First-principles data

Within r2SCAN, Ag2SeO4 (space group Fd-3m) is found to have a bulk modulus of 91 GPa.
Within r2SCAN, Mo4CP2 (space group Pbam) is found to have a bulk modulus of 247 GPa.
Mn2NbSi (manganese niobium silicide) (space group Fm-3m) was studied in r2SCAN, where its bulk modulus equals 246 GPa.
Within r2SCAN, intermetallic Mn2FeGa (space group P4/mmm) is found to have a bulk modulus of 98 GPa.